HSE06 run on Ca₃SeC₃ [#65], uniaxial strain ε = +1.5% along [010] finished: cell parameter a = 5.546 Å, b-axis length = 11.01 Å, lattice parameter c = 4.887 Å, D_calc = 2.619 g/cc, mean nearest-neighbour distance = 2.009 Å, d_min(Se–first shell) = 2.773 Å
r2SCAN+D3(BJ) run on CaN₂Cl₂ [#12], under biaxial strain of +1.6% in the (001) plane finished: calculated smallest valence-to-conduction band gap at the same k-point = 6.205 eV
LDA run on V2W [I4/mmm] finished: average DOS within approximately ±0.2 eV of the Fermi level = 1.096 states/eV per atom, Fermi velocity averaged over the Fermi surface = 4.498 10⁵ m/s
BLYP run on PtSi₄C₄Sn [#156] finished: average DOS within approximately ±0.2 eV of the Fermi level = 0.144 states/eV per atom